DFT results

1. MgZr2Ti (P4/mmm): r²SCAN lattice constant a 3.038 Å, lattice constant c 9.376 Å, density 4.885 g/cm³, mean distance to the nearest neighbour 3.014 Å